Crystal	Space group	Theory	Mean density of states in a window of roughly ±0.2 eV centred on EF [states/eV per atom]	Spin polarization around the Fermi energy [%]	Arithmetic mean of the Voigt and Reuss shear moduli [GPa]	Young's modulus E in the Hill approximation [GPa]	Elastic modulus C11 [GPa]	Elastic modulus C12 [GPa]
cubic CaLaFe2O6	Fm-3m	PBE	0.340	-50.68	86.74	221.6	273.6	112.3